compound; symmetry; method; result
Cs2CuTe4TiTl; P2_12_12_1, No. 19; DFT-HSE06; "calculated minimum vertical gap between the valence and conduction bands 2.24 eV; calculated band gap in the presence of spin-orbit coupling 2.00 eV"
Ca2Cl2O2; P-3m1, No. 164; DFT-HSE06; calculated minimum vertical gap between the valence and conduction bands 5.60 eV
Y5ScN6; C2/m; DFT-HSE06; "calculated minimum vertical gap between the valence and conduction bands 1.56 eV; crystallographic density Dx 5.66 g/cm^3; energy relative to competing phases 35 meV/atom"
Ag3TaTe4; P-43m, No. 215; DFT-HSE06; calculated minimum vertical gap between the valence and conduction bands 2.32 eV